First-principles data

| Formula | Theory | d_reactant(Y-O), leaving ligand [Å] | Wiberg-Mayer bond order to the leaving group (total) | Relaxed force constant of the bond that breaks [N/m] | Bader charge of the leaving ligand in the reactant [e] | Unrelaxed electronic dissociation energy [kJ mol⁻¹] |
|---|---|---|---|---|---|---|
| gas-phase reaction Y(OiPr)3 → Y(OiPr)2 + OiPr | PBE0-D3(BJ) | 2.026 | 0.89 | 291 | -0.75 | 459 |
| the gas-phase reaction YCl2(OH) → YCl2 + OH | PBE0-D3(BJ) | 1.974 | 1.03 | 353 | -0.71 | 536 |
| gas-phase reaction YCp2(OtBu) → YCp2 + OtBu | PBE0-D3(BJ) | 2.013 | 0.96 | 291 | -0.73 | 486 |